Computed values

Compound & System & Theory & Remark & O 1s XPS binding energy shift vs. the mean over O atoms in the defect-free film [eV] \\
\hline
amorphous In-Ga-Zn oxide (In:Ga:Zn = 1:2:1) & O atom (of a hydroxyl; neighbours Ga at 1.87 Å (which has 4 O), In at 2.13 Å (5 O); H at 1.001 Å; 1.0 Å from the defect) at interstitial H (charge +1; as a hydroxyl; nearest metals In at 2.5 Å, Ga at 2.5 Å, In at 2.6 Å, Ga at 3.0 Å and Ga at 3.0 Å) & HSE06 ΔSCF on r²SCAN geometries & a learned potential made the glass; includes a lasting rearrangement of the glass; without the cell's charged background, about 0.2 eV higher per unit of positive charge & 1.29 \\
amorphous Ga-Zn oxide (Ga:Zn = 1:2) & O atom (neighbours Ga at 1.85 Å (which has 4 O), Zn at 1.98 Å (4 O), Zn at 2.00 Å (4 O), Zn at 2.31 Å (4 O); 3.37 Å from the defect) at an O vacancy holding one H (charge +1; as H on metal; the missing O was bonded to 2 Ga and 1 Zn; nearest metals Ga at 1.8 Å, Zn at 1.9 Å, Zn at 2.5 Å, Ga at 3.2 Å and Zn at 3.6 Å) & LAK ΔSCF on r²SCAN geometries & not checked against measurements; a learned potential made the glass; includes a lasting rearrangement of the glass; without the cell's charged background, about 0.2 eV higher per unit of positive charge & 0.54 \\